DFT results

We ran r²SCAN on sulfur-site selenium in Zr2S (P-3m1) (1 of 9 replaced) and found that its ΔE_sub is 1.0 eV.

When antimony-site tin (site 4 of 6) in In5Al3Sb8 (Amm2) (1 of 16 replaced) is calculated with optB86b-vdW (remark: doubtful: it includes the strain energy of another functional's geometry), the ΔE_sub is 0.7 eV.

We ran r²SCAN on As substituting for P (next to 6 Hf and 3 Os) in HfOsP (P31m) (1 in 9) and found that its ΔE_sub is 1.0 eV.

We ran PET-OMAD-S (machine-learned potential) on Cd substituting for Al in Nb2AlC MAX phase (P63/mmc) (1 in 8) and found that its ΔE_sub is 1.1 eV.

When gold-site zinc in Ni2AuSn4 (R-3m) (1 of 4 replaced) is calculated with r2SCAN+SOC (remark: doubtful: it includes the strain energy of another functional's geometry), the ΔE_sub is 0.4 eV.

When gallium-site indium in GaAl3PAs3 (Pmm2) (1 of 4 replaced) is calculated with r²SCAN, the ΔE_sub is 0.2 eV.

We ran r2SCAN+rVV10 on Pb substituting for Al (site 4 of 4) in Ta2NbAl9 (I4/mmm) (1 in 36) (remark: doubtful: it includes the strain energy of another functional's geometry) and found that its ΔE_sub is 2.5 eV.

When germanium-site arsenic in GeBiTe3 (P-1) (1 of 6 replaced) is calculated with GAM (remark: doubtful: it includes the strain energy of another functional's geometry), the ΔE_sub is -0.2 eV.

When sulfur-site selenium (site 2 of 3) in NbW2S3Te3 (Cm) (1 of 9 replaced) is calculated with HSE06 (remark: doubtful: it includes the strain energy of another functional's geometry), the ΔE_sub is 0.4 eV.

We ran SOGGA on carbon-site silicon in La3Rh2C2N3 (I4/mmm) (1 of 10 replaced) (remark: doubtful: it includes the strain energy of another functional's geometry) and found that its ΔE_sub is -1.9 eV.

When Au substituting for Ni (next to 2 Cr, 2 Fe and 8 Ni) in CrFeNi6 (P4/mmm) (1 in 24) is calculated with GAM (remark: doubtful: it includes the strain energy of another functional's geometry), the ΔE_sub is 0.7 eV.

We ran r²SCAN on phosphorus-site selenium in BaIrP (P2_13) (1 of 8 replaced) and found that its ΔE_sub is 0.3 eV.